Within DFT-r2SCAN, NbNi$_{5}$Ga$_{4}$ [P6$_{3}$/mmc] is found to have a formation energy from the elements of -0.37 eV atom⁻¹.